Co4Si5 (space group P21/m), Au substituting for Co (site 1 of 4), 1 in 16
functional: OFR2
remark: doubtful: it includes the strain energy of another functional's geometry
substitution energy: 1.6 eV

W₂B₂C (space group No. 44)
functional: AM05
density of states within about 0.4 eV of the Fermi level: 0.389 states/eV per atom

Ti3Co2Cu3 (space group P-62m), (10-10) surface, 11.2 Å film
functional: DFT (PBEsol)
density of states within about 0.2 eV of the Fermi level: 0.892 states/eV per atom

IrPdSi₂ (space group No. 11)
functional: HSE06 hybrid DFT
remark: doubtful: it includes the strain energy of another functional's geometry
formation energy: -0.8 eV per atom

Co₅BSi₂ (space group No. 140), (101) slab, 3.8 Å thick layer
functional: r2SCAN meta-GGA
work function: 4.6 eV

RuB (space group No. 194), (10-10) slab, 9.8 Å thick layer
functional: HSE12s
density of states within about 0.2 eV of the Fermi level: 0.223 states/eV per atom

ScAuGa (space group P63/mmc), neutral Au-on-Ga antisite, 36-atom cell
functional: DFT (PBEsol)
density of states within about 0.4 eV of the Fermi level: 0.572 states/eV per atom

In2Ga4PAs5 (space group Cm), neutral As vacancy (site 2 of 5), 36-atom cell
functional: M05-2X
calculated widest gap near the Fermi level: 1.491 eV
calculated gap between filled and empty levels: 0.000 eV